Within DFT-PBEsol, Ga4Sb3P (space group P-43m) (+1% biaxial (001) strain at constant perpendicular cell length) is found to have a density of electronic states g(E) within roughly 0.2 eV on either side of the Fermi level of 0.022 states/eV per atom, an energy relative to the unstrained structure of 1.427 meV atom⁻¹ and an avg. in-plane stress (+ = tension) of 1.290 GPa. V2SSe3 (space group P3m1) (+2% biaxial (0001) strain at constant perpendicular cell length) was studied in PBE+D3(BJ), where its density of electronic states g(E) within roughly 0.2 eV on either side of the Fermi level equals 0.368 states/eV per atom, its spin polarisation near the Fermi level equals -42.95 %, its highest spin magnetic moment among all atomic sites equals 0.863 μB, its energy relative to the unstrained structure equals 8.046 meV atom⁻¹ and its avg. in-plane stress (+ = tension) equals 3.625 GPa.